Computed values

Calculations on potassium copper telluride (KCuTe2) [I-4m2] with r²SCAN+rVV10 yield a density of 5.24 g/cm^3, a ΔE vs. competing phases of 76 meV atom⁻¹, an atomization energy per atom of 3.02 eV per atom and a N(E_F) of 0.22 per eV per atom.

Calculations on lanthanum iron oxide (La3FeO6) [Cmc21] with DFT (r2SCAN) yield a density of 5.96 g/cm^3, a ΔE vs. competing phases of 1 meV atom⁻¹ and an atomization energy per atom of 6.59 eV per atom.

With r²SCAN+rVV10, we obtain for URbO3Cl [P21/m] a density of 5.50 g/cm^3, a ΔE vs. competing phases of -25 meV atom⁻¹ and an atomization energy per atom of 5.73 eV per atom.

As measured, AlZr2 (phase not stated) has a density of 5.654 g/cm³ (X-ray density). With DFT (r2SCAN), we obtain for B82-AlZr2 a density of 5.64 g/cm^3, a ΔE vs. competing phases of 11 meV atom⁻¹, an atomization energy per atom of 5.38 eV per atom and a N(E_F) of 0.84 per eV per atom.

Calculations on TiCCl4F4 [P-1] with r²SCAN+D4 yield a density of 2.32 g/cm^3.

Calculations on ordered InSe0.5S0.5 [R3m] with DFT (r2SCAN) yield a density of 4.86 g/cm^3, a ΔE vs. competing phases of 7 meV atom⁻¹ and an atomization energy per atom of 3.26 eV per atom.

With DFT (r2SCAN), we obtain for the Ta-Re-Ir compound TaReIr [P63/mmc] a density of 19.93 g/cm^3, a ΔE vs. competing phases of 305 meV atom⁻¹, an atomization energy per atom of 7.81 eV per atom and a N(E_F) of 0.82 per eV per atom.

Experiment gives VCu3S4 (P-43m) a density of 4 g/cm³ (sulvanite). With DFT (r2SCAN), we obtain for sulvanite VCu3S4 a density of 3.95 g/cm^3, a ΔE vs. competing phases of -122 meV atom⁻¹ and an atomization energy per atom of 4.24 eV per atom.

With r²SCAN+U, we obtain for lithium mercury titanium fluoride (LiHg2TiF6) [C2] a density of 5.80 g/cm^3, a ΔE vs. competing phases of 12 meV atom⁻¹ and a N(E_F) of 0.04 per eV per atom.

With DFT (r2SCAN), we obtain for calcium lanthanum carbide (Ca4LaC2) [I4/mmm] a density of 2.43 g/cm^3, an atomization energy per atom of 4.05 eV per atom and a N(E_F) of 0.71 per eV per atom.

Calculations on chromium platinum nitride (Cr3PtN) [P-4m2] with r²SCAN+rVV10 yield a density of 9.92 g/cm^3, a ΔE vs. competing phases of 28 meV atom⁻¹, an atomization energy per atom of 4.97 eV per atom and a N(E_F) of 0.74 per eV per atom.

Calculations on K8Li8Cd3S11 [I-4m2] with r²SCAN+rVV10 yield a density of 2.68 g/cm^3, a ΔE vs. competing phases of 38 meV atom⁻¹ and an atomization energy per atom of 3.24 eV per atom.

With DFT (r2SCAN), we obtain for CePtAl4 [Cmcm] a density of 6.46 g/cm^3, a ΔE vs. competing phases of 30 meV atom⁻¹, an atomization energy per atom of 4.79 eV per atom and a N(E_F) of 0.47 per eV per atom.

With DFT (r2SCAN), we obtain for Ho5In3 [I4/m] a density of 8.58 g/cm^3, a ΔE vs. competing phases of 25 meV atom⁻¹ and a N(E_F) of 0.38 per eV per atom.

With r²SCAN+rVV10, we obtain for SnKSbI6 [P312] a density of 4.33 g/cm^3, a ΔE vs. competing phases of 36 meV atom⁻¹ and an atomization energy per atom of 2.45 eV per atom.

Calculations on manganese aluminum oxide (Mn3Al8O18) [P-1] with r²SCAN+U yield a density of 4.26 g/cm^3 and a ΔE vs. competing phases of 16 meV atom⁻¹.

With DFT (r2SCAN), we obtain for Na2Ni3P2O10H2 [C2/m] a density of 3.85 g/cm^3, a ΔE vs. competing phases of -16 meV atom⁻¹ and an atomization energy per atom of 4.80 eV per atom.

With DFT (r2SCAN), we obtain for the Lu-Mn-Bi compound LuMn5Bi6 [P-3m1] a density of 8.35 g/cm^3, a ΔE vs. competing phases of 201 meV atom⁻¹, an atomization energy per atom of 2.84 eV per atom and a N(E_F) of 0.36 per eV per atom.

When FeBeSi (Γ) is measured, the density is 5.13 g/cm³. Calculations on FeBeSi [I4mm] with DFT (r2SCAN) yield a density of 5.40 g/cm^3, a ΔE vs. competing phases of 17 meV atom⁻¹ and an atomization energy per atom of 4.63 eV per atom.

Experiment gives ZrGeTe (P4/nmm) a density of 7.51 g/cm³ (tetragonal, directly measured, not X-ray). Calculations on ZrGeTe [P4/nmm] with optB86b-vdW yield a density of 7.46 g/cm^3 and a N(E_F) of 0.19 per eV per atom.

Calculations on FeSbS3 [Pm] with r²SCAN+rVV10 yield a density of 4.20 g/cm^3, a ΔE vs. competing phases of 160 meV atom⁻¹ and an atomization energy per atom of 3.68 eV per atom.

With DFT (r2SCAN), we obtain for the La-Ru-Bi compound LaRu4Bi12 [Im-3] a density of 11.03 g/cm^3, a ΔE vs. competing phases of 58 meV atom⁻¹, an atomization energy per atom of 3.42 eV per atom and a N(E_F) of 0.58 per eV per atom.

With DFT (r2SCAN), we obtain for scandium manganese germanide (Sc5MnGe3) [P63/mcm] a density of 4.77 g/cm^3, an atomization energy per atom of 4.52 eV per atom and a N(E_F) of 0.62 per eV per atom.

In the lab, Li2Si2O5 (amorphous) shows a density of 2.347 g/cm³. Calculations on Li2Si2O5 [I222] with DFT (r2SCAN) yield a density of 2.52 g/cm^3 and an atomization energy per atom of 5.73 eV per atom.